Computed values

We ran GGA-PBEsol on Ca2In2SbAs (Pm, #6) (remark: doubtful: the cell and its end members may not have kept one structure) and found that its mixing enthalpy with respect to R3m CaInSb and R3m CaInAs is 9.434 meV atom⁻¹.